Within rev-vdW-DF2, GaCl3 adsorbed on Ir(111), with a quarter layer of O in fcc hollows (2×2) (coverage 0.98 per nm², intact) (remark: at best metastable, as a reacted form is lower in r2SCAN+rVV10) is found to have a length of the shortest adsorbate-to-surface Cl-Ir bond of 2.45 Å.